First-principles data

DFT-r2SCAN run on a-InZnO (In:Zn = 1:3), Zn atom (bonded to 4 O; 3.58 Å from the defect) (the lower in coupling of 2 such) at interstitial H (charge -1; as H on metal; nearest metals Zn at 1.7 Å, Zn at 1.7 Å, Zn at 2.6 Å, Zn at 2.6 Å and Zn at 2.7 Å) (remark: such values missed their lab check; a learned potential made the glass; usually not the lowest form at this charge; the sign means little, as η is near 1) finished: electric quadrupole interaction constant C_Q(⁶⁷Zn) = -23.1 MHz, asymmetry parameter of the nuclear quadrupole interaction = 0.97
HSE06 on r²SCAN geometries run on InGaZnO4 (amorphous), Zn atom (bonded to 5 O; to 4 O without the defect; 3.46 Å from the defect) at interstitial H (charge -1; as H on metal; nearest metals Zn at 1.7 Å, In at 1.9 Å, Zn at 2.7 Å, In at 2.9 Å and Ga at 3.3 Å) (remark: such values missed their lab check; a learned potential made the glass; usually not the lowest form at this charge; includes a lasting rearrangement of the glass; the sign means little, as η is near 1) finished: electric quadrupole interaction constant C_Q(⁶⁷Zn) = 12.6 MHz
LAK on r²SCAN geometries run on a-InGaZnO (In:Ga:Zn = 4:1:1), Zn atom (bonded to 5 O; 3.77 Å from the defect) at an O vacancy holding one H (charge -1; as H on metal; the missing O was bonded to 3 In and 1 Zn; nearest metals Ga at 1.7 Å, In at 1.7 Å, In at 2.5 Å, In at 2.9 Å and Zn at 3.2 Å) (remark: such values missed their lab check; a learned potential made the glass; metals trap two of the electrons, and in HSE06 such forms are almost never as stable as charge +1) finished: electric quadrupole interaction constant C_Q(⁶⁷Zn) = 14.8 MHz
DFT-r2SCAN run on a-InGaZnO (In:Ga:Zn = 2:2:1), Zn atom (bonded to 4 O; 2.73 Å from the defect) at interstitial H (charge +1; as a hydroxyl; nearest metals Zn at 2.5 Å, Zn at 2.7 Å, Ga at 2.8 Å, In at 2.8 Å and In at 2.9 Å) (remark: such values missed their lab check; a learned potential made the glass) finished: electric quadrupole interaction constant C_Q(⁶⁷Zn) = 11.3 MHz, asymmetry parameter of the nuclear quadrupole interaction = 0.68
DFT-r2SCAN run on a-InGaZnO (In:Ga:Zn = 1:3:6), Zn atom (bonded to 4 O; 2.60 Å from the defect) at an O vacancy holding two H (charge +2; as one H on metal and a hydroxyl; the missing O was bonded to 1 Ga and 3 Zn; nearest metals Ga at 1.7 Å, Zn at 2.0 Å, Zn at 2.1 Å, Zn at 2.4 Å and Ga at 3.3 Å) (remark: such values missed their lab check; a learned potential made the glass; includes a lasting rearrangement of the glass) finished: electric quadrupole interaction constant C_Q(⁶⁷Zn) = 17.4 MHz, asymmetry parameter of the nuclear quadrupole interaction = 0.26
HSE06 on r²SCAN geometries run on a-GaZnO (Ga:Zn = 1:2), Zn atom (bonded to 4 O; 3.13 Å from the defect) at interstitial H (charge +1; as a hydroxyl; nearest metals Zn at 2.3 Å, Ga at 2.4 Å, Ga at 2.8 Å, Zn at 3.0 Å and Zn at 3.1 Å) (remark: such values missed their lab check; a learned potential made the glass; includes a lasting rearrangement of the glass) finished: electric quadrupole interaction constant C_Q(⁶⁷Zn) = -23.8 MHz
LAK on r²SCAN geometries run on a-InZnO (In:Zn = 1:5), Zn atom (bonded to 4 O; 3.61 Å from the defect) at interstitial H (charge -1; as a hydroxyl; nearest metals Zn at 2.3 Å, Zn at 2.4 Å, Zn at 2.4 Å, Zn at 2.5 Å and In at 2.8 Å) (remark: such values missed their lab check; a learned potential made the glass; it may ionize in a larger cell; metals trap two of the electrons, and in HSE06 such forms are almost never as stable as charge +1) finished: electric quadrupole interaction constant C_Q(⁶⁷Zn) = 25.8 MHz
DFT-r2SCAN run on amorphous Ga-Zn oxide (Ga:Zn = 2:1), Zn atom (bonded to 4 O; 3.83 Å from the defect) at interstitial H (charge +1; as a hydroxyl; nearest metals Ga at 2.2 Å, Ga at 2.3 Å, Ga at 2.6 Å, Ga at 2.8 Å and Ga at 3.4 Å) (remark: such values missed their lab check; a learned potential made the glass) finished: electric quadrupole interaction constant C_Q(⁶⁷Zn) = 23.7 MHz, asymmetry parameter of the nuclear quadrupole interaction = 0.27
HSE06 on r²SCAN geometries run on a-InGaZnO (In:Ga:Zn = 1:1:2), Zn atom (bonded to 4 O at 1.94 to 2.03 Å), defect-free, melt-quenched sample 2 (remark: such values missed their lab check; a learned potential made the glass) finished: electric quadrupole interaction constant C_Q(⁶⁷Zn) = 23.1 MHz
DFT-r2SCAN run on a-GaZnO (Ga:Zn = 1:5), Zn atom (bonded to 4 O; 3.97 Å from the defect) at an O vacancy (charge 0; the missing O was bonded to 4 Zn; nearest metals Zn at 1.5 Å, Zn at 1.6 Å, Zn at 2.3 Å, Zn at 2.4 Å and Zn at 3.6 Å) (remark: such values missed their lab check; a learned potential made the glass) finished: electric quadrupole interaction constant C_Q(⁶⁷Zn) = 19.4 MHz, asymmetry parameter of the nuclear quadrupole interaction = 0.59
r²SCAN with semicore states run on a-InGaZnO (In:Ga:Zn = 3:1:2), Zn atom (bonded to 4 O at 1.90 to 2.02 Å), defect-free, melt-quenched sample 6 (remark: such values missed their lab check; a learned potential made the glass) finished: electric quadrupole interaction constant C_Q(⁶⁷Zn) = -19.9 MHz
HSE06 on r²SCAN geometries run on a-InGaZnO (In:Ga:Zn = 5:1:6), Zn atom (bonded to 5 O; 2.97 Å from the defect) at an O vacancy holding one H (charge +1; as H on metal; the missing O was bonded to 2 In and 2 Zn; nearest metals Zn at 2.0 Å, In at 2.3 Å, Zn at 2.4 Å, In at 2.5 Å and Zn at 2.9 Å) (remark: such values missed their lab check; a learned potential made the glass) finished: electric quadrupole interaction constant C_Q(⁶⁷Zn) = -19.3 MHz
HSE06 on r²SCAN geometries run on a-InGaZnO (In:Ga:Zn = 1:3:2), Zn atom (bonded to 4 O at 1.94 to 2.02 Å), defect-free, melt-quenched sample 4 (remark: such values missed their lab check; a learned potential made the glass; the sign means little, as η is near 1) finished: electric quadrupole interaction constant C_Q(⁶⁷Zn) = -14.6 MHz
HSE06 on r²SCAN geometries run on amorphous In-Zn oxide (In:Zn = 1:2), Zn atom (bonded to 4 O at 1.90 to 2.05 Å), defect-free, quenched sample 2 (remark: such values missed their lab check; a learned potential made the glass) finished: electric quadrupole interaction constant C_Q(⁶⁷Zn) = -21.8 MHz
DFT-r2SCAN run on a-InGaZnO (In:Ga:Zn = 5:1:3), Zn atom (bonded to 4 O; 2.71 Å from the defect) at an O vacancy (charge 0; the missing O was bonded to 3 In and 1 Zn; nearest metals In at 1.7 Å, In at 1.8 Å, In at 2.7 Å, Zn at 2.7 Å and In at 3.6 Å) (remark: such values missed their lab check; a learned potential made the glass) finished: electric quadrupole interaction constant C_Q(⁶⁷Zn) = -28.8 MHz, asymmetry parameter of the nuclear quadrupole interaction = 0.87
DFT-r2SCAN run on a-InZnO (In:Zn = 1:1), Zn atom (bonded to 4 O; 3.92 Å from the defect) at interstitial H (charge -1; as a hydroxyl; nearest metals In at 2.3 Å, In at 2.7 Å, Zn at 2.8 Å, In at 2.8 Å and Zn at 3.0 Å) (remark: such values missed their lab check; a learned potential made the glass; it may ionize in a larger cell; metals trap two of the electrons, and in HSE06 such forms are almost never as stable as charge +1; includes a lasting rearrangement of the glass) finished: electric quadrupole interaction constant C_Q(⁶⁷Zn) = -28.4 MHz, asymmetry parameter of the nuclear quadrupole interaction = 0.87
DFT-r2SCAN run on a-InGaZnO (In:Ga:Zn = 1:1:4), Zn atom (bonded to 4 O at 1.89 to 2.02 Å), defect-free, melt-quenched sample 4 (remark: such values missed their lab check; a learned potential made the glass) finished: electric quadrupole interaction constant C_Q(⁶⁷Zn) = -13.2 MHz, asymmetry parameter of the nuclear quadrupole interaction = 0.15
LAK on r²SCAN geometries run on a-InGaZnO (In:Ga:Zn = 4:2:3), Zn atom (bonded to 4 O at 1.90 to 2.04 Å), defect-free, melt-quenched sample 5 (remark: such values missed their lab check; a learned potential made the glass) finished: electric quadrupole interaction constant C_Q(⁶⁷Zn) = 23.4 MHz
HSE06 on r²SCAN geometries run on a-GaZnO (Ga:Zn = 1:1), Zn atom (bonded to 3 O; 3.97 Å from the defect) at an O vacancy (charge 0; the missing O was bonded to 1 Ga and 3 Zn; nearest metals Ga at 1.6 Å, Zn at 1.8 Å, Zn at 2.5 Å, Zn at 2.7 Å and Ga at 3.6 Å) (remark: such values missed their lab check; a learned potential made the glass) finished: electric quadrupole interaction constant C_Q(⁶⁷Zn) = 56.1 MHz
r²SCAN with semicore states run on a-InGaZnO (In:Ga:Zn = 1:2:1), Zn atom (bonded to 4 O at 1.90 to 2.00 Å), defect-free, melt-quenched sample 3 (remark: such values missed their lab check; a learned potential made the glass) finished: electric quadrupole interaction constant C_Q(⁶⁷Zn) = 16.8 MHz
LAK on r²SCAN geometries run on amorphous In-Ga-Zn oxide (In:Ga:Zn = 2:1:3), Zn atom (bonded to 4 O at 1.93 to 2.00 Å), defect-free, quenched sample 2 (remark: such values missed their lab check; a learned potential made the glass) finished: electric quadrupole interaction constant C_Q(⁶⁷Zn) = 24.2 MHz
LAK on r²SCAN geometries run on a-InZnO (In:Zn = 2:1), Zn atom (bonded to 4 O; 3.06 Å from the defect) at interstitial H (charge -1; as H on metal; nearest metals In at 1.8 Å, In at 2.1 Å, In at 2.7 Å, Zn at 3.1 Å and Zn at 3.4 Å) (remark: such values missed their lab check; a learned potential made the glass; usually not the lowest form at this charge) finished: electric quadrupole interaction constant C_Q(⁶⁷Zn) = 20.5 MHz